Calculated properties

Crystal, System, Functional, Remark, ΔEB(O 1s) with respect to the pristine-film O average [eV]
amorphous InGaZnO4, "O atom (neighbours Ga at 1.87 Å (which has 4 O), Zn at 1.92 Å (3 O), Zn at 2.08 Å (4 O), Zn at 2.19 Å (5 O)), defect-free, quenched sample 8", LAK ΔSCF on r2SCAN geometries, not checked against measurements; a learned potential made the glass, 0.34
amorphous In-Ga-Zn oxide (In:Ga:Zn = 2:1:1), "O atom (neighbours Zn at 1.92 Å (which has 4 O), In at 2.03 Å (6 O), In at 2.13 Å (6 O); 3.4 Å from the defect) at an O vacancy (charge 0; the missing O was bonded to 2 In and 2 Zn; nearest metals In at 1.3 Å, In at 1.8 Å, Zn at 2.3 Å, Zn at 2.7 Å and Ga at 3.5 Å)", HSE06 ΔSCF on r2SCAN geometries, not checked against measurements; a learned potential made the glass; includes a lasting rearrangement of the glass, -0.75